[HSE12+SOC] In4GaAs3Sb2 (No. 160), (11-20) slab, 4.4 Å slab: E_vac − E_CBM = 3.4 eV
[DFT-HSE06] ZrTiI4, V substituting for Zr in a sheet, 1 in 6: E_vac − E_CBM = 3.5 eV
[HISS] potassium lithium sulfide (KLiS) (No. 129), (100) slab, 4.3 Å slab: E_vac − E_CBM = 0.9 eV
[DFT-HSE06] Ba2Ca2SbBiS (No. 107), (100) slab, 5.2 Å slab: E_vac − E_CBM = 1.7 eV
[DFT-r2SCAN] CoSnF6 (R-3), (10-10) surface, 7.6 Å film: E_vac − E_CBM = 5.9 eV
[SOGGA] strontium vanadium oxide (SrV3O8) (No. 12), (100) slab, 4.3 Å slab: E_vac − E_CBM = 5.3 eV
[DFT-PBEsol] cesium zinc tin telluride (Cs2ZnSnTe4) (No. 121), (100) slab, 4.5 Å slab: E_vac − E_CBM = 3.6 eV
[DFT-HSE06] Bi3AsS3 (No. 11), (010) slab, 4.1 Å slab: E_vac − E_CBM = 4.1 eV
[DFT-HSE06] potassium gold silver oxide (K2AuAgO4) (No. 38), (010) slab, 8.6 Å slab: E_vac − E_CBM = 2.9 eV
[r2SCAN+rVV10] high-pressure orthorhombic FeP4, (110) slab, 8.9 Å slab: E_vac − E_CBM = 4.7 eV
[DFT (LDA)] Ca3SeC3 (No. 187), (11-20) slab, 8.1 Å slab: E_vac − E_CBM = 2.6 eV
[DFT-HSE06] In2Ga2Se3Te, two-dimensional (2D) nanosheet (remark: doubtful): E_vac − E_CBM = 4.2 eV